First-principles data

According to HSE, a (010) surface slab of SnAg$_{2}$Se$_{3}$ (roughly 13 Å in thickness, a {110} face of the cubic parent, outermost selenium substituted with tellurium) (remark: doubtful) has a computed minimum direct energy gap of 0.221 eV.
According to HSE12s, IrSiTe (space group P2$_{1}$/c) has a computed minimum direct energy gap of 1.763 eV.
According to GGA-PBEsol, a (10$\bar{1}$0)-oriented CdPb$_{2}$Se$_{3}$ surface (space group P$\bar{3}$m1) (3.6 Å thick film) has a computed minimum direct energy gap of 0.572 eV.
At the r²SCAN level, a (11$\bar{2}$0)-oriented SnGe$_{4}$S$_{3}$Te$_{2}$ surface (space group R3m) (6.0 Å thick film) shows a computed minimum direct energy gap of 0.735 eV.
According to HSE, a (1 0 0)-oriented Sr$_{5}$Se$_{4}$Te surface (space group I4/m) (5.0 Å thick film) has a computed minimum direct energy gap of 3.204 eV.
At the N12-SX level, a (100) surface slab of AgMgRbTe$_{2}$ (thickness of about 9 Å, with substitution of the outermost Te by Se) shows a computed minimum direct energy gap of 2.023 eV.
According to HSE, a (11$\bar{2}$0)-oriented AuLiC$_{2}$ surface (space group P$\bar{6}$m2) (9.4 Å thick film) has a computed minimum direct energy gap of 2.267 eV.
At the HSE level, the (100) surface of LiCdPSe4 (space group I-4) (9.3 Å film) shows a computed minimum direct energy gap of 3.008 eV.